rutile TiO2 with 2 Al for Ti and 1 O vacancy in 8 formula units, lowest arrangement found, (101) film strained 50% of the way to the lattice of MoO2, space group P1 / LDA (remark: not checked against measurements; the film keeps a shear from its dopants' order) / film in-plane strain set through the basal cell parameter (positive in tension): 3.45 % / c-parameter misfit strain imposed on the film plane (+ tensile, − compressive): -2.89 %
rutile-phase TiO2 containing 2 Al in place of Ti and 1 vacant O site per 8 formula units, lowest arrangement found, (101) film strained 50% of the way to the lattice of SnO2, space group P1 / LDA (remark: not checked against measurements; the film keeps a shear from its dopants' order) / film in-plane strain set through the basal cell parameter (positive in tension): 2.45 % / c-parameter misfit strain imposed on the film plane (+ tensile, − compressive): 4.52 %